Calculated properties

Task: estimate the rev-vdW-DF2 result for the Sr-Pt-Al compound Sr2PtAl (R3m) (uniaxial [11-20] strain of +1%).
Answer: calculated E_gap 0.00 eV